{"formula": "Ti2CrMoAl12", "sg": "P4/mmm", "case": "+2.25% uniaxial strain along [100]", "xc": "revPBE", "net magnetic moment μ [μ_B/atom]": 0.1}
{"formula": "CrTiCa2O6", "sg": "P4/mmm, No. 123", "xc": "PBEsol", "net magnetic moment μ [μ_B/atom]": 0.2}
{"formula": "Fe3SSe2", "sg": "P63/mmc, No. 194", "xc": "LDA", "net magnetic moment μ [μ_B/atom]": 1.2}
{"formula": "MoV2NbS6", "sg": "R3, No. 146", "case": "+1.5% biaxial strain in the (0001) plane", "xc": "PBE", "net magnetic moment μ [μ_B/atom]": 0.1}
{"formula": "Sn2Fe3La", "sg": "P6/mmm, No. 191", "xc": "WC", "net magnetic moment μ [μ_B/atom]": 1.0}
{"formula": "NbCr2N3", "sg": "Immm, No. 71", "xc": "WC", "net magnetic moment μ [μ_B/atom]": 0.7}
{"formula": "In8AuCuMn2", "sg": "P422, No. 89", "case": "+2% uniaxial strain along [110]", "xc": "PBE", "net magnetic moment μ [μ_B/atom]": 0.0}
{"formula": "BiMn", "sg": "P63/mmc, No. 194", "xc": "LDA", "net magnetic moment μ [μ_B/atom]": 1.6, "measured": "saturation moment per atom 1.9 μB (NiAs type)"}